Computed values

## substitutional S at the Ir site of the Σ5 (310)[001] symmetric tilt grain boundary in CsCl-type IrAl, on the most open Ir site of the GB, 1 solute/0.85 nm²
r²SCAN results
remark: not checked against measurements; the solute relaxes over 1 Å off that site
segregation energy from a substitutional site in bulk IrAl (negative if bound): -1.89 eV